Calculated properties

According to BLYP, GaBi [#129] has a density of states within about 0.2 eV of the Fermi level of 0.338 states/eV per atom and a mean Fermi velocity of 6.213 10⁵ m/s.
According to DFT (PBE), the (010) surface of Sn2Sb2SeTe4 [Cm] (9.1 Å film) (remark: doubtful: it includes the strain energy of another functional's geometry) has a surface energy of 0.17 J/m2.